Computed values

## melt-quenched amorphous InGaZnO4 (quench rate 270 K/ps), Ga atom (with a share of the trapped electrons; neighbours O at 1.86, 1.87 and 1.90 Å; nearest metal Ga at 2.37 Å; 4.18 Å from the defect) at interstitial H (charge -1; as a hydroxyl; nearest metals Ga at 2.3 Å, Ga at 2.6 Å, In at 2.9 Å, Ga at 2.9 Å and Zn at 3.0 Å)
r²SCAN results
remark: such values missed their lab check; a learned potential made the glass; metals trap two of the electrons, and in HSE06 such forms are almost never as stable as charge +1; includes a lasting rearrangement of the glass; the sign means little, as η is near 1
quadrupole coupling C_Q of ⁷¹Ga: -15.8 MHz
field-gradient asymmetry η: 0.95